We ran DFT (PBEsol) on YAg2Si2 (space group I4/mmm, tetragonal) and found that its frequency of the lowest Γ-point optical mode (negative values denote imaginary frequencies) is 95.16 1/cm, its 300 K lattice-scattering resistivity in the basal plane is 10.63 uOhm cm, its c-axis resistivity due to electron-phonon scattering at 300 K is 11.95 uOhm cm, its λe-ph is 0.183 and its electron mean free path (EMFP) at 300 K is 19.98 nm. We ran hybrid DFT (HSE06) on TiWB (space group Cmcm, orthorhombic) and found that its D(E) averaged from about 0.2 eV below to about 0.2 eV above EF is 0.377 states/eV per atom. When Sc2PSe (space group P4/mmm) is calculated with DFT (r2SCAN), the single-crystal elastic constant C13 is 31.33 GPa, the single-crystal elastic constant C33 is 231.8 GPa, the single-crystal elastic constant C44 is 51.35 GPa, the VRH Poisson's ratio is 0.224, the polycrystalline longitudinal sound velocity is 6.606 km s⁻¹ and the transverse sound velocity vt of the polycrystalline aggregate is 3.938 km s⁻¹. We ran hybrid DFT (HSE06) on Nb6C2ON3 (space group Cm, monoclinic) and found that its D(E) averaged from about 0.4 eV below to about 0.4 eV above EF is 0.117 states/eV per atom. When LaCdSi (space group Cmcm, orthorhombic) is calculated with DFT (r2SCAN), the D(E) averaged from about 0.4 eV below to about 0.4 eV above EF is 0.594 states/eV per atom. We ran DFT (PBEsol) on La2Zn2GeSn (space group Amm2, orthorhombic) and found that its unit-cell edge length a is 8.671 Å, its cell length b is 4.366 Å, its lattice constant c is 7.569 Å, its mass density is 6.953 g cm⁻³, its mean distance to the closest neighbouring atom is 2.775 Å and its Sn–neighbour distance averaged over the 3 closest atoms is 2.522 Å. We ran rVV10 on AlClI2 (space group P1, triclinic) and found that its Γ-point frequency of the computational cell's topmost phonon branch is 337.0 1/cm. We ran DFT (PBEsol) on ZrGa7 (space group Fm-3m, cubic) and found that its frequency of the lowest Γ-point optical mode (negative values denote imaginary frequencies) is -25.29 1/cm. When Na2LiPO4 (space group I-42m, tetragonal) is calculated with DFT (r2SCAN) (remark: without LO-TO splitting), the maximum zone-center phonon frequency (no LO-TO splitting) is 1010 1/cm. When SrCaAl2 (space group Amm2, orthorhombic) is calculated with DFT (PBEsol) (remark: without LO-TO splitting), the maximum zone-center phonon frequency (no LO-TO splitting) is 304 1/cm. We ran HSE06+BSE on TiGe2O6 (space group P-31m, trigonal) (lattice parameters set to TiSn2O6 values) and found that its EB of the lowest-lying direct exciton is 0.570 eV and its energy of the lowest optically active exciton is 2.657 eV. When Nb (space group Fddd, orthorhombic) (biaxially strained by +1.5% in the (010) plane) is calculated with DFT (PBEsol), the unit-cell edge length a is 2.774 Å, the cell length b is 5.241 Å, the lattice constant c is 9.929 Å, the mass density is 8.551 g cm⁻³, the mean distance to the closest neighbouring atom is 2.774 Å and the shortest Nb–X distance (X in the first shell) is 2.774 Å. Measurements on unstrained Nb (cubic, Im-3m) find a density of 8.57 g/cm³ (298 K). We ran r2SCAN+SOC on ZnSbP (space group P1) and found that its average volume per atom is 23.0 Å^3/atom. When Hg4SSe2Te (space group Pmm2, orthorhombic) (lattice parameters set to Cd4SSe2Te values) is calculated with Stillinger-Weber (force field), the frequency of the lowest Γ-point optical mode (negative values denote imaginary frequencies) is 40.33 1/cm. We ran Stillinger-Weber (force field) on ZnCdSSe (space group Cm, monoclinic) (biaxially strained by +1% in the (001) plane) and found that its average volume per atom is 24.1 Å^3/atom. When Ba2OsBiO6 (space group R-3) (-1.5% uniaxial strain along [1-100]) is calculated with DFT (r2SCAN) (remark: not the ground state), the magnetic moment per atom is 0.30 μ_B/atom. When vacancy-ordered double perovskite Cs2HfBr6 (space group Fm-3m, cubic) is calculated with DFT-LDA, the E_form is -2.19 eV/atom. Experiment gives it a formation enthalpy of -1793 kJ/mol (298 K). We ran PET-OMat-S (machine-learned potential) on Au2CdSiTe4 (space group I-42m, tetragonal) and found that its E_form is -0.14 eV/atom. We ran hybrid DFT (HSE06) on CoAl3 (space group P4/mmm) and found that its frequency of the lowest Γ-point optical mode (negative values denote imaginary frequencies) is 80.57 1/cm. When TiPtS3Se (space group P3m1, trigonal) is calculated with DFT-LDA, the magnetic moment per atom is 0.00 μ_B/atom. We ran hybrid DFT (HSE06) on Ga5AlAs4Sb2 (space group Pmm2, orthorhombic) and found that its average volume per atom is 24.8 Å^3/atom. We ran DFT-LDA on CaAg2Te2 (space group P-3m1) (remark: doubtful: it includes the strain energy of another functional's geometry) and found that its E_form is -0.63 eV/atom. When MgBi2 (space group I4_122, tetragonal) is calculated with DFT (PBEsol), the Hill-averaged shear modulus GH is 6.57 GPa, the Hill-averaged Young's modulus is 18.38 GPa, the single-crystal elastic constant C11 is 33.84 GPa, the single-crystal elastic constant C12 is 33.34 GPa, the single-crystal elastic constant C13 is 22.35 GPa and the single-crystal elastic constant C33 is 49.52 GPa. When Ca4Cd (space group I4/m, tetragonal) is calculated with DFT (r2SCAN) (remark: without LO-TO splitting), the maximum zone-center phonon frequency (no LO-TO splitting) is 168 1/cm.